Computed values

Within r2SCAN+rVV10, Nb<sub>2</sub>O<sub>5</sub>(100) [C2/c] on AlInN<sub>2</sub>(010) [Pmc2<sub>1</sub>] [wurtzite (10-10)] is found to have a work of separation of 1.27 J m⁻², a d<sub>min</sub> (film–substrate) of 2.10 angstrom and an interface dipole Δ of 1.41 eV.

ZnO(0001)A [P6<sub>3</sub>mc] on MoSe<sub>2</sub>(0001) [P6<sub>3</sub>/mmc] was studied in r2SCAN+rVV10, where its work of separation equals 0.57 J m⁻², its d<sub>min</sub> (film–substrate) equals 2.73 angstrom and its interface dipole Δ equals 0.51 eV.

Within r2SCAN+rVV10, PdS<sub>2</sub>(001) [Pbca] on Na<sub>3</sub>AgO<sub>2</sub>(001) [Ibam] is found to have a work of separation of 0.45 J m⁻², a d<sub>min</sub> (film–substrate) of 2.81 angstrom and an interface dipole Δ of 2.27 eV.

TiB<sub>2</sub>(0001) [P6/mmm] on ScB<sub>12</sub>(111) [Fm-3m] was studied in r2SCAN+rVV10, where its work of separation equals 9.00 J m⁻², its d<sub>min</sub> (film–substrate) equals 2.35 angstrom and its Φ(TiB<sub>2</sub>) − Φ(ScB<sub>12</sub>) equals -1.18 eV.

Pbcn AlTaO4(010) on P42/mnm MgSb2O6(100) was studied in r2SCAN+rVV10, where its work of separation equals 1.31 J m⁻², its d<sub>min</sub> (film–substrate) equals 1.81 angstrom and its interface dipole Δ equals -0.95 eV.

the MoB<sub>2</sub>(01−12) (rhombohedral MoB<sub>2</sub> structure)–Au(111) interface was studied in r2SCAN+rVV10, where its work of separation equals 2.85 J m⁻², its work of adhesion (limited to the metal's work of cohesion) equals 2.45 J m⁻², its wetting angle equals 0 deg and its vertical distance across the interface equals 1.70 angstrom.

BN(0001) [P6<sub>3</sub>/mmc] on FeF<sub>2</sub>(110) [P4<sub>2</sub>/mnm] was studied in r2SCAN+rVV10, where its work of separation equals 0.32 J m⁻², its d<sub>min</sub> (film–substrate) equals 2.52 angstrom and its interface dipole Δ equals -0.29 eV.

Within r2SCAN+rVV10, the LaB<sub>6</sub>(111) (calcium hexaboride structure)–Ag(111) interface is found to have a work of separation of 1.38 J m⁻², a work of adhesion (limited to the metal's work of cohesion) of 1.38 J m⁻², a wetting angle of 84 deg and a vertical distance across the interface of 2.14 angstrom.

Fddd TiGe2(111) on R-3m CuGaO2(01-12) was studied in r2SCAN+rVV10 (remark: this method failed a lab check: work of separation), where its work of separation equals 0.62 J m⁻².

W(110) on IrSi(010) (MnP structure) was studied in r2SCAN+rVV10, where its work of separation equals 4.89 J m⁻², its work of adhesion (limited to the metal's work of cohesion) equals 4.89 J m⁻², its wetting angle equals 76 deg and its vertical distance across the interface equals 2.03 angstrom.

Within r2SCAN+rVV10, Si<sub>3</sub>Ge(112) [P-4m2] [diamond structure (110)] on La<sub>4</sub>O<sub>4</sub>Se<sub>3</sub>(110) [Amm2] is found to have a work of separation of 1.75 J m⁻², a d<sub>min</sub> (film–substrate) of 1.62 angstrom and an interface dipole Δ of 0.97 eV.

the Mo<sub>2</sub>N(100) (anti-anatase structure)–Pd(001) interface was studied in r2SCAN+rVV10 (remark: this method failed its lab check), where its work of separation equals 3.73 J m⁻², its work of adhesion (limited to the metal's work of cohesion) equals 3.73 J m⁻² and its wetting angle equals 39 deg.

Within r2SCAN+rVV10, the Mo-terminated SrMoO<sub>3</sub>(001) (cubic perovskite structure)–Ag(001) interface is found to have a work of separation of 1.23 J m⁻², a work of adhesion (limited to the metal's work of cohesion) of 1.23 J m⁻², a wetting angle of 93 deg and a vertical distance across the interface of 2.55 angstrom.

Within r2SCAN+rVV10, CoAl(110) on NbC(110) (rock salt structure) is found to have a work of separation of 3.78 J m⁻², a work of adhesion (limited to the metal's work of cohesion) of 3.78 J m⁻², a wetting angle of 66 deg and a vertical distance across the interface of 1.99 angstrom.

F-43m LuNiSb(100) on P63cm GdInO3(10-10) was studied in r2SCAN+rVV10, where its work of separation equals 2.14 J m⁻², its d<sub>min</sub> (film–substrate) equals 1.95 angstrom and its interface dipole Δ equals 0.81 eV.

Within r2SCAN+rVV10, Ni<sub>3</sub>Si(111) [Pm-3m] on MoSe<sub>2</sub>(0001) [P6<sub>3</sub>/mmc] (remark: this method failed a lab check: work of separation) is found to have a work of separation of 1.06 J m⁻².

Within r2SCAN+rVV10, the SnO<sub>2</sub>(110) (rutile structure)–Ti(0001) interface (remark: the interface didn't stay intact; this method failed its lab check) is found to have a work of separation of 6.20 J m⁻², a work of adhesion (limited to the metal's work of cohesion) of 4.81 J m⁻² and a wetting angle of 0 deg.

BaCl<sub>2</sub>(101) [Pnma] on ZrO<sub>2</sub>(110) [P2<sub>1</sub>/c] was studied in r2SCAN+rVV10, where its work of separation equals 0.87 J m⁻², its d<sub>min</sub> (film–substrate) equals 2.53 angstrom and its interface dipole Δ equals 0.47 eV.

Cu<sub>2</sub>HgSiTe<sub>4</sub>(001) [I-42m] on MnTe(10-10) [P6<sub>3</sub>/mmc] was studied in r2SCAN+rVV10, where its work of separation equals 0.33 J m⁻², its d<sub>min</sub> (film–substrate) equals 2.82 angstrom and its interface dipole Δ equals 0.01 eV.

Pt<sub>2</sub>Ge<sub>3</sub>(001) [Pnma] on CdO(100) [Fm-3m] was studied in r2SCAN+rVV10 (remark: this method failed a lab check: work of separation), where its work of separation equals 1.64 J m⁻².

Within r2SCAN+rVV10, P42/mnm MnF2(101) on I41/amd LuPO4(110) is found to have a work of separation of 1.28 J m⁻², a d<sub>min</sub> (film–substrate) of 2.01 angstrom and an interface dipole Δ of -1.11 eV.

Within r2SCAN+rVV10, the Zr-terminated SrZrO<sub>3</sub>(101) (orthorhombic perovskite structure)–Ag(001) interface (remark: this method failed a lab check: a work of adhesion's change between two substrates) is found to have a work of separation of 1.10 J m⁻², a work of adhesion (limited to the metal's work of cohesion) of 1.10 J m⁻² and a wetting angle of 98 deg.

Mo(100) [Im-3m] on GaN(10-10) [P6<sub>3</sub>mc] was studied in r2SCAN+rVV10 (remark: this method failed a lab check: work of separation), where its work of separation equals 2.98 J m⁻².

Ir(111) on Si3N4(0001) (α-silicon nitride structure) was studied in r2SCAN+rVV10 (remark: this method failed its lab check), where its work of separation equals 1.81 J m⁻², its work of adhesion (limited to the metal's work of cohesion) equals 1.81 J m⁻² and its wetting angle equals 112 deg.